At the DD-PBE0 level, H_i in a-In-Sn-Zn-O (In:Sn:Zn = 4:1:1) (site average) (remark: a learned potential made the glass; not checked against measurements; some of its traps are shallow in r2SCAN, and may ionise in a larger cell) shows an energy difference at charge -1 (hydroxyl next to two trapped electrons minus hydride) of -0.54 eV.

According to r²SCAN, Ba- and Ta-codoped o-Hf0.5Zr0.5O2 (Pca2₁), Ba at 3.12% and Ta at 6.25% of the cation sublattice (fully relaxed, one Zr15Hf14Ta2BaO64 SQS, uniform shift-across (SA) switching path through Pbcm, O passing through the cation planes) (remark: the same calculation in r2SCAN+rVV10 missed its lab check; real films switch at far lower fields) has a forward-switching intrinsic E_c, from the steepest gradient of the energy–polarization path of 16.1 MV/cm and an E_c,int from the path's maximum slope, backward direction of 17.2 MV/cm.

According to r2SCAN+rVV10, the band of the C-H stretch of CH bonded to two C (4 modes per cell) at the reacting site after the step RuCp2 → Ru(C5H5)* + C5H5* on clean (111) surface of aluminum (in-plane cell area of 1.1 nm²) (remark: such values missed their lab check in r2SCAN+rVV10; the product may have lower forms) has a position of the band's lowest-lying mode in the harmonic approximation of 3178 cm^-1 and a highest harmonic normal-mode frequency within the band of 3209 cm^-1.

At the HSE level, the (Si_B + Si_B) complex in c-boron nitride (energetically preferred configuration in each charge state) (remark: the pair may not be bound; not checked against measurements) shows a CTL (+2/+1) referenced to the valence band edge, cell volume changed hydrostatically by -1.5% of 4.036 eV, a CTL (+2/+1) referenced to the valence band edge, cell volume changed hydrostatically by +1.5% of 4.046 eV, a thermodynamic transition level +2/+1 above the valence band edge for -2% biaxial strain on (001), in the most stable defect orientation of 3.855 eV, a thermodynamic transition level +2/+1 above the valence band edge for +2% biaxial strain on (001), in the most stable defect orientation of 3.840 eV, a thermodynamic transition level (+2/+1) relative to the valence band maximum, uniaxial stress along [110] giving -1% strain, energetically preferred orientation of 3.916 eV and a thermodynamic transition level (+2/+1) relative to the valence band maximum, uniaxial stress along [110] giving +1% strain, energetically preferred orientation of 3.962 eV.

At the LAK on r2SCAN geometries level, an O atom (bonded to 4 In at 2.13 to 2.38 Å) in amorphous oxide of In and Ga in the atomic ratio 1:2 (quenched sample no. 4, free of defects) (remark: such values missed their lab check; a learned potential made the glass) shows a ¹⁷O quadrupole coupling constant (C_Q) of 2.68 MHz.

According to HSE, W on Hf's site next to Zr on Hf's site in monoclinic HfO2 [P21/c] (charge 0, spin 1, about C1 symmetry, nucleus: W with 7 O at 2.02 to 2.20 Å, part of the defect and with the most spin) (remark: transition-metal guests' couplings missed their lab check; the orbital term is left out, and may be large; the isotropic part lacks core polarization; in a test radical the isotropic part was over 25% off the all-electron value) has a dipolar hyperfine constant T(¹⁸³W) (A∥ = A_iso + 2T) of 9.80 MHz.

At the RPBE//rev-vdW-DF2 level, the reaction Ru(chd)(CO)3* → Ru(cyclo[CH2CHCHCHCHCH])(CO)3* + H* on Ru(10-15) precovered with 5.9 O per nm² (1.69 nm² cell, chd: 1,3-cyclohexadiene) (remark: the layer rearranges into a higher form than its reference, and a lower one may exist; the search may have missed a lower arrangement of the layer) shows an apparent activation energy relative to the gas-phase reactant of 1.66 eV.

At the r²SCAN level, an In atom (bonded to 6 O; 3.65 Å from the defect) at an O vacancy (charge 0; the missing O was bonded to 3 Ga; nearest metals Ga at 1.6 Å, Ga at 2.5 Å, Zn at 2.6 Å, Ga at 2.6 Å and Ga at 3.3 Å) in amorphous phase of In-Ga-Zn-O with 1:3:2 cation stoichiometry (remark: such values missed their lab check, which had only other elements; a learned potential made the glass) shows a ¹¹⁵In nuclear quadrupole coupling constant (C_Q) of -183 MHz and an asymmetry parameter η of the electric field gradient tensor of 0.83.

At the RPBE on r2SCAN geometries level, K migration by the vacancy mechanism in Ti3SiC2 [P63/mmc] (on Si's site, paired with a vacancy of Si) (remark: not checked against measurements; activation energies built on it missed their lab check) shows an in-plane migration barrier, (001) plane of 0.82 eV and a highest saddle-point energy for solute jumps, relative to the most stable solute–vacancy pair of 0.53 eV.

At the HSE level, near-interface H interstitial in SiO2/Si(001) (1.2 Å from interface 1 into the Si, q = +1: bonded to 2 Si, q = -1: bonded to 1 Si) (remark: one site in one model; this method missed its lab check) shows an isotropic 29Si hyperfine parameter at the most spin-polarized atom in charge state 0 of -193.9 MHz.

At the rev-vdW-DF2//r2SCAN+rVV10 level, the ligand transfer F* + Zn(CH3)2 → CH3* + ZnF(CH3), which hands CH3 to a top In atom (originally bonded to 6 F) on InF3(01-12) (surface area of 1.17 nm² per cell) (remark: r2SCAN+rVV10 missed its lab check on barriers; a barrierless path may exist; a lower path may exist; the product has a lower form; the saddle may be that of another motion) shows a maximum energy climb along the path through desorption, from any state to a later one of 1.79 eV.

At the CCSD(T)//ωB97X-D3(BJ) level, the gas-phase reaction Y(CH(CH3)2)Cl2 → YCl2 + CH(CH3)2 (remark: not checked against measurements) shows a bond dissociation energy (BDE) at 0 K of 2.66 eV.

At the RPBE//rev-vdW-DF2 level, SiH3N(CH3)2* splitting into N(CH3)2* and SiH3* on the (111) facet of C54-TiSi2, Si-terminated, with 1.7 C6H6 per nm² preadsorbed (in-plane cell area 1.82 nm²) (remark: the barrier may be too high, as the path starts above the reactants' lowest state; any barrier to entering the layer is left out) shows an apparent activation energy relative to the gas-phase reactant of 0.32 eV.

At the PBE0-D3(BJ)//ωB97X-D3(BJ) level, the reactant complex of the gas-phase ligand exchange CuCl + Si(CH3)3(N(CH3)2) → Cu(N(CH3)2) + SiCl(CH3)3 (total electron spin 0) (remark: not checked against measurements) shows a H_rel (298 K, separated reactants as zero) of -172.9 kJ/mol.

At the HSE level, Ir on Si's site in ZrSiO4 [I41/amd] shows a 0–0 transition energy for hole capture starting from charge state -1 of 3.75 eV, a reorganisation energy λ for hole capture by a centre of charge -1 of 0.82 eV, an avg. phonon energy (h⁺ capture at q = -1) of 84 meV, a lower limit of the Huang-Rhys parameter for hole capture at q = -1 of 9.7, a crossing-point barrier for nonradiative multiphonon hole capture by the center in charge state -1 of 2.64 eV and a luminescence peak if a centre of charge -1 captures a hole radiatively of 2.93 eV.

According to RPBE, grain boundary diffusion of F along the Σ5 (310)[001] symmetric tilt grain boundary in fcc Ir (remark: the same calculation in r2SCAN missed its lab check) has a solute segregation energy from the preferred site in bulk iridium (negative for binding) of -1.65 eV.

According to r²SCAN, the (Ge_Al + O_N) complex in wurtzite aluminum nitride (Cs geometry, charge q = 0) has a ⟨d(O–Al)⟩ over 3 Al neighbors of the defect O of 1.803 angstrom and a net μ_spin of 0 μ_B.

At the DD-RSH-CAM level, Zr on Cd's site in zinc-blende CdTe [F-43m] shows a photoluminescence linewidth at room temperature for recombination of a conduction-band electron with the defect in charge state +2 of 0.25 eV.

According to RPBE ΔSCF on r2SCAN+rVV10 geometries, a C atom (in C4H10AlO; bonded to 3 H and C; one of 2 alike) of the adsorbed product of the step AlMe2(OiPr) → AlMe(OiPr)* + Me* on bare Pt(111) (coverage 0.94 per nm²) (remark: not checked against measurements; the program warned about the relaxation's electronic state; the product may have lower forms) has a core-level C 1s binding-energy shift (relative to C bonded to 3 H and C in gaseous AlMe2(OiPr), after adding the adsorbate-free surface's work function) of -0.68 eV.

According to HSE, a Si dangling bond (backed by three C) with added OH near the interface of SiO2 on the polar faces of 4H-SiC (model 3) (0.7 Å into the 4H-SiC from its (0001) silicon-face interface with SiO2 (interface 1)) (remark: one site in one model; the site was built around H, so may be tight; a lower structure may be missing; its depth differs with its charge; not checked against measurements) has a binding energy of OH at the defect relative to a free OH radical (positive if bound), same charge 0 before and after of 5.43 eV, a binding energy (positive if bound) relative to a free OH radical (Fermi level at the VBM of 4H-SiC) of 3.88 eV, a binding energy (positive if bound) relative to a free OH radical (Fermi level at mid-gap of 4H-SiC) of 5.43 eV and a binding energy (positive if bound) relative to a free OH radical (Fermi level at the CBM of 4H-SiC) of 5.13 eV.

According to r²SCAN, Al on Si's site next to interstitial Li in diamond cubic Si [Fd-3m] (charge 0, C3v symmetry, local vibrational mode: the only one, shared by the defect's Al and Li) has a fraction of the mode's kinetic energy localized on the defect's Al atom of 0.38, a fraction of the mode's kinetic energy localized on the defect's Li atom of 0.18, a kinetic energy fraction of the mode localized on a Si neighbor at 2.37 Å from the defect Al of 0.16, a fraction of the mode's kinetic energy on a Si atom 2.48 Å from the defect's Li atom (larger fraction of 2 such atoms) of 0.06, a fraction of the mode's kinetic energy on a Si atom 2.48 Å from the defect's Li atom (smaller fraction of 2 such atoms) of 0.02 and a kinetic energy fraction of the mode localized on a Si neighbor at 2.46 Å from the defect Al of 0.02.

According to HSE, a Ge3≡Ge• dangling bond near the SiO2/Ge(001) interface (0.7 Å into the Ge from interface 1, total charge 0, reaction: Ge• + NH3 → Ge-NH2 + H) (remark: one path at one site in one model; the bonds that change differ from those named; the released atom ends up bonded, not free; more than one step, with one saddle converged; not checked against measurements) has an apparent activation energy relative to the separated neutral dangling bond and gas-phase NH3 of 1.94 eV.

According to r2SCAN+rVV10, the ZrSe2 monolayer supported on a polar α-In2Se3-like In2S3 monolayer (1×1 ZrSe2 on the tetrahedral side of a 1×1 polar layer strained to match, P toward ZrSe2) (remark: not checked against measurements) has an electrostatic potential offset of the upper vacuum from the lower vacuum of 1.649 V.

According to LAK on r2SCAN geometries, an In atom (bonded to 6 O; 3.50 Å from the defect) at an O vacancy holding two H (charge +2; as one H on metal and a hydroxyl; the missing O was bonded to 2 In and 2 Ga; nearest metals Ga at 1.8 Å, In at 2.4 Å, Ga at 2.4 Å, In at 2.4 Å and Ga at 3.4 Å) in amorphous oxide of In and Ga in the atomic ratio 3:1 (remark: such values missed their lab check, which had only other elements; a learned potential made the glass) has a ¹¹⁵In nuclear quadrupole coupling constant (C_Q) of 100 MHz.